compound & symmetry & case & theory & result \\
\hline
rutile GeO2 & - & Se_{Ge}, 1-in-16 replacement & hybrid DFT (HSE06) & length of lattice vector a 4.427 Å; lattice constant c 2.881 Å; ⟨d⟩ from the doped site to its 6 NNs 1.984 Å; relative change in mean atomic volume 1.521 % \\
InNiSn & #216 & Cu_{Ni}, 1-in-8 replacement & HSEsol & DOS near EF (about ±0.4 eV) 0.295 states/eV per atom \\